Computed values

## Fe3Co (Cmmm), (010)-oriented surface, slab thickness = 8.1 Å
LDA results
magnetic moment per atom: 2.4 μ_B/atom

## RuNiCu3 (I4mm)
GGA-PBEsol results
average volume per atom: 12 Å³/atom

## AlB2-type yttrium diboride, (11-20)-oriented surface, slab thickness = 11.5 Å
r²SCAN results
density of electronic states g(E) within roughly 0.2 eV on either side of the Fermi level: 0.347 states/eV per atom

## Ti2CN (R-3m), (10-10)-oriented surface, slab thickness = 4.3 Å
rev-vdW-DF2 results
E_vac − E_F: 4.5 eV

## NiCuAl2 (Cm)
GGA-PBE results
formation enthalpy: -0.4 eV per atom

## In2Ga2S3Te (Cm)
HSE06@PBE results
theoretical energy gap: 1.3 eV

## Lu2SO2 (Ima2)
MACE-MPA-0+D3(BJ) (machine-learned potential) results
formation enthalpy: -3.3 eV per atom

## Ta2W2GeSi7 (Cm), As substituting for Si (site 5 of 7), 14.3% As
GGA-PBEsol results
density of electronic states g(E) within roughly 0.4 eV on either side of the Fermi level: 0.269 states/eV per atom

## SrAl4, (100) film, about 11 Å thick
GGA-PBEsol results
E_vac − E_F: 3.7 eV

## silicon-I
HSE results
theoretical energy gap: 1.2 eV
observed: band gap 1.12 eV (adamantine, 300 K)

## MgZnGe2O6 (R3)
SevenNet-0 (machine-learned potential) results
VRH shear modulus G: 65.89 GPa
polycrystalline Young's modulus (Hill): 174.3 GPa
second-order elastic constant C11: 316.7 GPa
second-order elastic constant C12: 140.4 GPa
second-order elastic constant C13: 85.06 GPa
second-order elastic constant C33: 246.6 GPa

## HfTiNb4Mn2P4 (Pm)
GGA-PBEsol results
magnetic moment per atom: 0.3 μ_B/atom

## quaternary Heusler VFeCoAl, neutral Co_Fe, 32-atom supercell, elemental reference states
MACE-MPA-0 (machine-learned potential) results
defect formation energy: -0.1 eV

## Ga2SeS (R3m), two-dimensional (2D) nanosheet, N = 3 layers
GGA-PBE results
m_h* (harmonic average over directions): 3.171 m_0

## KNa2Cl3 (Immm)
WC results
v_t (polycrystal): 2.381 km/s
Debye temperature from elastic wave velocities: 268.6 K

## PdZnAl4 (R-3m), (11-20)-oriented surface, slab thickness = 8.3 Å
r²SCAN results
density of electronic states g(E) within roughly 0.2 eV on either side of the Fermi level: 0.415 states/eV per atom